DFT results

Q: What does B2GP-PLYP-D3(BJ)//ωB97X-D3(BJ) give for the dissociative (e,2e) ionization of gas-phase LaCl2(SH) to SH⁺ and neutral LaCl2 (remark: not checked against measurements)?
A: The thermochemical threshold energy at 0 K is 14.23 eV.